Formula; Symmetry; Theory; Calculated energy gap [eV]
Ca2Ir3P; R-3m; r²SCAN; 0.0